Q: What does PBE0@PBE give for a (0001)-oriented surface of low quartz (O2Si) (9.1 Å film)?
A: The calculated bandgap is 6.40 eV.
When bulk O2Si (quartz, P3121) is measured, the band gap is 9.0 eV (approximate).